compound & space group & case & method & distance between manganese and its closest atom in the bulk, charge -1 [angstrom] & net charge on the manganese atom from Löwdin population analysis, for the bulk defect with total charge -1 [e] & Hirshfeld magnetic moment of Mn in the bulk in charge state -1 [Bohr magnetons] \\
\hline
GaAs & #216 & Mn substituting for Ga at the As core of the full 60° dislocation, Burgers vector 1/2⟨110⟩, line along ⟨110⟩, glide plane (111), core structure: glide set, with a 5/7 ring and a single period, one defect per 16.0 Å of line & r2SCAN & 2.49 & 1.06 & 4.35 \\
AlAs & #216 & Mn substituting for Al at the As core of a 30° Shockley partial, Burgers vector 1/6⟨112⟩, line along ⟨110⟩, glide plane (111), core structure: glide set, with its core atoms paired along the line, one defect per 16.1 Å of line & r2SCAN & 2.51 & 1.09 & 4.40 \\